Calculated properties

beta-Zn2(SeO3)Cl2
functional: r2SCAN+rVV10
energy above the hull (EAH): 1 meV/atom
atomization energy per atom: 3.46 eV/atom
volumetric mass density: 3.76 g/cm^3
lab value: Zn2(SeO3)Cl2 (α, orthorhombic, Pccn): density 3.64 g/cm³ (X-ray density)

tetragonal Y2CoPdC [P4/mmm]
functional: r2SCAN
d_NN(Co–C): 1.80 Å
d_NN(Y–C): 2.48 Å
d_NN(Y–Pd): 3.07 Å

tetragonal Tl2CuI2Cl2 [I4/mmm]
functional: HSE06
magnitude of the largest Cu magnetic moment within atomic spheres: 0.56 μ_B

triclinic C7H9CoNO7 [P-1]
functional: r2SCAN+U+rVV10
K/G: 2.03
longitudinal wave velocity: 5.56 km s⁻¹
shear-wave speed c_s: 3.03 km s⁻¹
mean sound velocity v_m: 3.38 km s⁻¹
θ_D: 490 K
κ_min: 1.5 W/m·K

tetragonal CeGdZn2As2O2 [P4mm]
functional: r2SCAN
average QTAIM charge of Ce: 1.99 e
average QTAIM charge of Gd: 2.06 e
average QTAIM charge of Zn: 0.51 e
average QTAIM charge of As: -1.19 e
average QTAIM charge of O: -1.35 e

orthorhombic Mg2Pd8Te [Immm]
functional: r2SCAN
CIE 1976 lightness: 80
CIELAB red-green coordinate a*: 0.00
b*: 4
CIE 1976 a,b chroma: 4

rhombohedral La2YIr9 [R-3m]
functional: r2SCAN
formation energy from the elements: -0.57 eV/atom

rhombohedral Mg2HfNi9 [R-3m]
functional: r2SCAN
average Bader volume of Mg: 5.5 Å^3
average Bader volume of Hf: 13.7 Å^3
average Bader volume of Ni: 14.0 Å^3

CaRu2GeSi [I4mm]
functional: r2SCAN
number of electrons in occupied 3p states per Si atom: 2.8
Si 3p-band center vs. E_F (occupied states): -3.42 eV

Li2IrIn [F-43m]
functional: r2SCAN
N(E_F) with SOC: 0.32 per eV per atom

tetragonal PdAu5Zn8 [I-4]
functional: r2SCAN
average QTAIM charge of Pd: -0.53 e
average QTAIM charge of Au: -0.74 e
average QTAIM charge of Zn: 0.53 e

FrHPO3F [P-1]
functional: r2SCAN
d_NN(H–O): 1.02 Å
d_NN(P–O): 1.48 Å
d_NN(P–F): 1.59 Å
d_NN(Fr–O): 3.11 Å

orthorhombic NaZnMoO4(OH) [Pnma]
functional: r2SCAN
electron effective mass along a: 2.4 m_0
conduction-band effective mass along c: 2.6 m_0
electron effective mass along the b axis: 2.6 m_0

orthorhombic Y3In5 [Cmcm]
functional: r2SCAN
plasma energy: 3.13 eV
Fermi velocity v_F (rms): 4.59 ×10⁵ m/s
product of resistivity and mean free path: 24.8 ×10⁻¹⁶ Ω m²
minimum plasma frequency: 2.69 eV
largest principal value of ω_p: 3.39 eV
product of bulk resistivity and mean free path (ρ_0λ) along the optimal axis: 21.7 ×10⁻¹⁶ Ω m²

tetragonal CoPd4 [I4/mmm]
functional: r2SCAN
Co magnetic moment: 2.28 μ_B

monoclinic Tl5PuTe4 [C2/m]
functional: r2SCAN+rVV10 shifted to the HSE06 gap
computed absorption onset relative to the band gap: 0.37 eV
direct absorption onset at α = 10 μm⁻¹: 1.68 eV
direct optical absorption coefficient α at λ = 589 nm: 24 per μm
η_max of an ideal 0.5 μm thick solar cell (direct transitions only): 15.9 %

orthorhombic Y3MgIn2 [Cmmm]
functional: r2SCAN
spectral width of the hyperbolic regime: 0.00 eV
average interband dielectric loss factor ε″ over the 800–2500 nm band: 23

orthorhombic CuInZrTe3 [Pnma]
functional: r2SCAN+rVV10
number of electrons in occupied 3d states per Cu atom: 9.8
Cu 3d-band center vs. E_F (occupied states): -3.03 eV
number of electrons in occupied 5s states per In atom: 1.8
In 5s-band center vs. E_F (occupied states): -4.04 eV
number of electrons in occupied 5p states per In atom: 1.2
number of electrons in occupied 4d states per Zr atom: 2.9

trigonal NaYSnCl6 [P-31c]
functional: r2SCAN+rVV10
energy above the hull (EAH): 31 meV/atom
atomization energy per atom: 3.93 eV/atom
volumetric mass density: 2.97 g/cm^3
energy of formation including the spin-orbit interaction: -2.053 eV/atom

cubic ScIrPtSn [F-43m]
functional: HSE06
computed band gap E_g: 0.00 eV

tetragonal SrRuIrGa2 [I-4m2]
functional: r2SCAN
ε_2 at 0.5 eV excluding the intraband (Drude) term: 29
ε_2 at 0.75 eV excluding the intraband (Drude) term: 41
ε_2 at 1 eV excluding the intraband (Drude) term: 52
ε_2 at 1.25 eV excluding the intraband (Drude) term: 31
ε_2 at 1.5 eV excluding the intraband (Drude) term: 18
ε_2 at 2 eV excluding the intraband (Drude) term: 12

orthorhombic Y5ScZn6 [Cmmm]
functional: r2SCAN
plasma energy: 3.67 eV
Fermi velocity v_F (rms): 3.57 ×10⁵ m/s
product of resistivity and mean free path: 14.2 ×10⁻¹⁶ Ω m²
minimum plasma frequency: 3.35 eV
largest principal value of ω_p: 3.92 eV
product of bulk resistivity and mean free path (ρ_0λ) along the optimal axis: 13.1 ×10⁻¹⁶ Ω m²

rhombohedral TlPbSeI [R3m]
functional: r2SCAN+rVV10
in-plane (ab) hole effective mass: 0.34 m_0
m_h* along c: 0.43 m_0

monoclinic CaLaCrSnO6 [Pc]
functional: HSE06
magnitude of the largest Cr magnetic moment within atomic spheres: 2.46 μ_B